Computed values

| formula | system | functional | remark | peak cross-section of the O K-edge absorption (1st of 4 peaks) [Mb] | peak cross-section of the O K-edge absorption (2nd of 4 peaks) [Mb] | peak cross-section of the O K-edge absorption (3rd of 4 peaks) [Mb] | peak cross-section of the O K-edge absorption (4th of 4 peaks) [Mb] |
|---|---|---|---|---|---|---|---|
| amorphous InGaZnO4 of low density (4.75 g/cm³) | O atom (neighbours Zn at 1.90 Å (which has 3 O), In at 2.10 Å (5 O), In at 2.10 Å (6 O)), defect-free, quenched sample 6, 1 eV broadening, energy scale calibrated to ZnO's measured peak | r2SCAN with half a core hole | not checked against measurements; a learned potential made the glass | 1.43 | 0.67 | 0.65 | 0.57 |